DFT results

Ag₄Zn₂Sn₂S₂Te₅I in P1, No. 1, large pair separation
functional: HSE06
remark: doubtful
calculated widest gap in the density of states around E_F: 0.502 eV

α-elemental tin, substitutional Se dopant (SeSn), sublattice concentration 1/32
functional: HSE06
remark: doubtful: the average over energy may be far from the value at the Fermi level itself, and can even change the other way
density of states within about 0.4 eV of the Fermi energy: 0.145 states/eV per atom